Simulation summary

Compound & Symmetry & Method & CIELAB lightness L* & CIE a* & CIELAB b* (+ yellow, − blue) & C* value in CIELAB color space \\
\hline
monoclinic Ba3Pt4Ga2 & No. 12 & r²SCAN & 73 & 1 & 4 & 4 \\
orthorhombic Ta7Mo5 & No. 65 & r²SCAN & 79 & 1 & 0.00 & 1 \\